compound & space group & case & functional & remark & result \\
\hline
Sr$_{2}$Rh$_{3}$Sb$_{4}$ (001) & Fmmm & 6.6 Å thick layer & HSEsol & - & work function 3.78 eV \\
BaAg$_{2}$Bi$_{2}$ (100) & P4/nmm & 7.4 Å thick layer & HSE06 hybrid DFT & doubtful: it includes the strain energy of another functional's geometry & surface energy 0.54 J/m2 \\
NaBa$_{3}$Ta$_{2}$O$_{9}$ & P$\bar{3}$m1 & neutral barium vacancy defect (VBa) (site 2 of 2), 45 atoms/cell & v2-sregTM & - & density of states within about 0.4 eV of the Fermi level 0.735 states/eV per atom \\
MnCo$_{5}$ (101) & P4/mmm & 7.1 Å thick layer & r2SCAN meta-GGA & doubtful: it includes the strain energy of another functional's geometry & surface energy 2.50 J/m2 \\